Computed values

| formula | symmetry | system | theory | result |
|---|---|---|---|---|
| Cu | Fm-3m | Mo-H pair (Mo on Cu's site and interstitial H), 108-site supercell, 3.22 Å apart, sharing 3 host neighbours, H beside 6 Cu | r²SCAN | excess relaxation volume of the pair over the two separated defects combined 0.2 Å³; largest displacement among the host lattice atoms 0.06 Å; net Bader charge of molybdenum 0.54 e; closest Mo-Cu contact 2.55 Å; offset Δr(Mo) from the lattice site 0.05 Å; net Bader charge of hydrogen -0.26 e |
| Ag | Fm3̄m, no. 225 | Cu-In complex formed by replacing two Ag atoms with one Cu and one In, 108-site cell, d_pair = 5.02 Å, site-to-site distance 5.03 Å, 2 host neighbors in common | r²SCAN | excess relaxation volume of the pair over the two separated defects combined 0.6 Å³; largest displacement among the host lattice atoms 0.07 Å; net Bader charge of copper 0.10 e; closest Cu-Ag contact 2.84 Å; offset Δr(Cu) from the lattice site 0.01 Å; net Bader charge of indium 0.46 e |
| CuAl2 | I4/mcm | H-N pair (interstitial H and interstitial N), θ phase structure, 96-site supercell, 4.45 Å apart, sharing no host neighbours, H beside 2 Al, N beside 4 Al | r²SCAN | excess relaxation volume of the pair over the two separated defects combined 0.2 Å³; largest displacement among the host lattice atoms 0.29 Å; net Bader charge of hydrogen -0.90 e; closest H-Al contact 1.64 Å; net Bader charge of nitrogen -2.41 e; closest N-Al contact 1.89 Å |
| Al | Fm-3m | F-H pair (F off-centre on a vacant Al site and interstitial H), 108-site supercell, 2.15 Å apart, sharing 1 host neighbour, F beside 3 Al, H beside 3 Al | r²SCAN | excess relaxation volume of the pair over the two separated defects combined -0.5 Å³; largest displacement among the host lattice atoms 0.19 Å; net Bader charge of fluorine -1.04 e; closest F-Al contact 1.93 Å; offset Δr(F) from the lattice site 1.61 Å; net Bader charge of hydrogen -0.99 e |
| Mo | Im-3m | Al-N pair (Al on Mo's site and interstitial N), 108-site supercell, 3.53 Å apart, sharing 2 host neighbours, N beside 6 Mo | r²SCAN | excess relaxation volume of the pair over the two separated defects combined -0.1 Å³; largest displacement among the host lattice atoms 0.37 Å; net Bader charge of aluminum 1.05 e; closest Al-Mo contact 2.74 Å; offset Δr(Al) from the lattice site 0.02 Å; net Bader charge of nitrogen -1.51 e |
| Ir | Fm3̄m, no. 225 | substitutional-interstitial Ti-C pair (Ti on the Ir site), cell with 108 lattice sites, defect–defect distance 2.14 Å, 4 bridging host atoms, C 5-fold coordinated to Ir | r²SCAN | excess relaxation volume of the pair over the two separated defects combined -0.4 Å³; largest displacement among the host lattice atoms 0.13 Å; net Bader charge of titanium 1.58 e; closest Ti-Ir contact 2.63 Å; offset Δr(Ti) from the lattice site 0.13 Å; net Bader charge of carbon -0.74 e |
| Rh | Fm3̄m, no. 225 | interstitial N paired with interstitial O, separated by 2.30 Å, 1 host atom adjacent to both, 4 Rh around N, 4 Rh around O, 108-site supercell | r²SCAN | excess relaxation volume of the pair over the two separated defects combined 1.6 Å³; largest displacement among the host lattice atoms 0.37 Å; net Bader charge of nitrogen -0.81 e; closest N-Rh contact 1.85 Å; net Bader charge of oxygen -0.84 e; closest O-Rh contact 1.86 Å |